First-principles data

Task: estimate the PBE0-D3(BJ) result for gaseous BF3.
Answer: B-F internuclear separation (center-ligand) 1.311 Å, IAO net atomic charge on the central boron atom 1.07 e and net atomic charge of the central boron atom by Bader partitioning 2.48 e

Task: estimate the B3LYP-D4/C-PCM result for aqueous [B(OH)3-F]⁻ (before any attack on the bond shown by the dash).
Answer: B–F(leaving group) distance 1.479 Å

Q: What does ωB97X-D3(BJ) give for the product adduct in the gas-phase ligand-exchange reaction of AlF3 with BCl3 to give AlClF2 and BCl2F (singlet)?
A: The B-F bond distance (bond that forms during the reaction) is 1.32 Å and the B–F Mayer BO (bond made in the reaction) is 1.29.

Task: estimate the ωB97X-D3(BJ) result for the TS for the homogeneous vapor-phase exchange of ligands that converts MoF5 and BH3 into MoHF4 and BH2F (doublet path, step 2 of 2).
Answer: B-F bond distance (bond that forms during the reaction) 1.35 Å and B–F Mayer BO (bond made in the reaction) 1.02